First-principles data

Ga2B2N3As (R3m)
functional: hybrid DFT (HSE06)
computed smallest direct gap: 0.570 eV

Hf3Ta2CrN6 (P3m1)
functional: DFT (PBEsol)
density of states within about 0.4 eV of the Fermi level: 0.352 states/eV per atom
spin polarisation near the Fermi level: 19.84 %
largest spin moment on one atom: 2.033 μB

CsLaCdSe3 (Cmcm)
functional: PET-OMat-S (machine-learned potential)
shear modulus (Hill average): 9.27 GPa
Young's modulus (Hill average): 23.93 GPa
Poisson's ratio (Hill average): 0.291
longitudinal speed of sound in a polycrystal: 2.548 km/s
transverse speed of sound in a polycrystal: 1.384 km/s
elastic Debye temperature: 139.8 K

Zr2GeAs3 (P-4m2)
functional: DFT (PBEsol)
elastic constant C33: 234.2 GPa
elastic constant C44: 28.19 GPa
Poisson's ratio (Hill average): 0.305
longitudinal speed of sound in a polycrystal: 5.172 km/s
transverse speed of sound in a polycrystal: 2.739 km/s
elastic Debye temperature: 344.7 K

TlPb2F5 (I4/mmm)
functional: rev-vdW-DF2
computed band gap: 3.58 eV

uranium nitride chloride (UNCl) (P4/nmm), +2% uniaxial strain along [001]
functional: DFT (PBEsol)
remark: doubtful
density of states within about 0.2 eV of the Fermi level: 1.726 states/eV per atom
spin polarisation near the Fermi level: 98.98 %

C2H6Zn (P21/c)
functional: HSE06+BSE
binding energy of the lowest direct exciton: 1.457 eV
energy of the lowest bright exciton: 4.649 eV
refractive index at 589 nm with excitons: 1.859

C12H16CdN2S8 (C2/m)
functional: rVV10
mean electron effective mass: 1.54 m_e

Cd7S5SeTe (R3m)
functional: hybrid DFT (HSE06)
computed band gap: 0.72 eV

Ba2Ni3O5 (Cmmm)
functional: DFT (PBEsol)
formation energy: -1.58 eV/atom

C10H10F6ClN2P (C2/m), +3% shear strain between [100] and [010]
functional: r²SCAN+D3(BJ)
remark: doubtful: the differences between the cells may be largely numerical noise or rounding
computed band gap: 4.58 eV

C50H60N4S2 (P-1), at 2 GPa
functional: HSE06+D3(BJ)
remark: doubtful: the cell isn't fully relaxed
lowest optical phonon at the zone centre (negative if imaginary): 37.72 cm⁻¹